When Mn6SiGeC2 in I-42m (+3% biaxial strain in the (001) plane) is calculated with BEEF-vdW, the magnetic moment is 1.25 Bohr magnetons per atom.

We ran WC on MnPtNiIn in F-43m (at 4 GPa) and found that its magnetic moment is 1.03 Bohr magnetons per atom.